Computed values

| formula | space group | case | expt. | method | remark | conduction-band effective mass [m₀] |
|---|---|---|---|---|---|---|
| CrOBr | - | sheet, -1.5% biaxial strain in its plane | - | PBE+U | - | 1.04 |
| NaLiCl2 | P4/mmm | - | - | DFT-PBE | - | 0.43 |
| GeSiO4 | C2, no. 5 | - | - | DFT-PBE | - | 0.59 |
| NaLiLa2Hf4O12 | P1, no. 1 | - | - | DFT-PBEsol | doubtful | 0.82 |
| W2Mo2S7Te | P3m1, no. 156 | - | - | rev-vdW-DF2 | doubtful: the gap is so narrow that the bands may be inverted | 0.68 |
| KSrHfBiO6 | F-43m | +2.25% biaxial strain in the (001) plane, other dimensions held | - | DFT (r2SCAN) | doubtful | 0.35 |
| Lu2ScAlO6 | I4/m, no. 87 | at p = 16 GPa | - | DFT-PBEsol | - | 0.85 |
| SnGeSi2O8 | Pmmm, no. 47 | biaxial ε_∥ = +3%, (001) plane | - | DFT (r2SCAN) | - | 0.28 |
| W2Se3S | - | two-dimensional structure, uniaxial strain of +2% parallel to the shortest primitive vector | - | GFN1-xTB (tight binding) | - | 0.43 |
| greenockite (cadmium sulfide) | - | - | electron mass 0.205 m_e (wurtzite, single crystal, exciton magneto-absorption) | DFT (r2SCAN) | - | 0.16 |
| W3MoS7Se | P3m1, no. 156 | uniaxial [1-100] strain of -0.5% | - | DFT-PBE | doubtful | 0.60 |
| PbSi2N4 | Cc, no. 9 | - | - | revPBE+D3(BJ) | - | 0.26 |
| GaAlO3 | R3m, no. 160 | biaxial ε_∥ = +1%, (0001) plane | - | DFT-PBEsol | - | 0.30 |
| SnGeSb4Se8 | P1, no. 1 | - | - | GLLB-SC | - | 0.21 |
| Rb4SnS4 | P-43m | - | - | revPBE | - | 0.45 |
| In2GaAlO6 | R3, no. 146 | at p = 8 GPa | - | DFT-PBEsol | - | 0.24 |
| W2MoO9 | Cmmm | +3.38% shear strain between [001] and [100] | - | DFT-PBEsol | doubtful: the gap is so narrow that the bands may be inverted | 0.22 |
| W3MoSe8 | Pmm2 | +3.6% uniaxial strain along [010], other dimensions held | - | DFT-PBE | doubtful | 0.77 |
| lanthanum gallate (LaGaO3) | Imma, no. 74 | - | - | LDA (VWN) | - | 0.41 |
| lanthanum yttrium oxide (LaYO3) | P3m1, no. 156 | - | - | DFT-PBE | - | 1.02 |
| lithium sulfide (Li2S) | Fm-3m, no. 225 | at the lattice parameters of Li2Se | - | DFT-PBE | - | 0.44 |
| Al4SnO8 | C2/m, no. 12 | biaxial ε_∥ = -1.5%, (001) plane | - | DFT-PBEsol | - | 0.42 |
| AgLiS | Cmcm, no. 63 | - | - | DFT (LDA) | - | 0.34 |
| γ-copper(I) chloride | - | - | electron mass 0.43 m_e | PBE+U | - | 0.31 |